* a-InGaZnO (In:Ga:Zn = 1:4:1), O atom (neighbours Ga at 1.78 Å (which has 3 O), Zn at 1.94 Å (5 O), Zn at 2.03 Å (5 O); 3.08 Å from the defect) at an O vacancy holding one H (charge 0; as H on metal; the missing O was bonded to 1 In and 2 Ga; nearest metals Ga at 1.7 Å, In at 2.2 Å, Ga at 2.9 Å, Ga at 3.2 Å and Ga at 3.6 Å): r²SCAN (remark: a learned potential made the glass; it may ionize in a larger cell; this form is never the stable one in HSE06) spin-up minus spin-down s-electron count in the atomic PAW sphere 0.005 electrons, spin-up minus spin-down p occupancy of the atom's PAW sphere 0.080 electrons
* the reaction AlCl3* → AlCl2* + Cl* on Al-terminated θ-CuAl2(001) precovered with 6.8 I per nm², 1.46 nm² cell: harmonic transition-state theory on rev-vdW-DF2 (remark: this method missed its lab check on clean surfaces' barriers; the surface itself rearranges; the saddle has no imaginary mode on a rigid slab; the layer rearranges into a higher form than its reference, and a lower one may exist; may be too fast, as any rise to the separated fragments isn't counted) log10 of the forward rate constant in s⁻¹ at 200 °C 1.0, log10 of the forward rate constant in s⁻¹ at 300 °C 2.8, log10 of the forward rate constant in s⁻¹ at 400 °C 4.1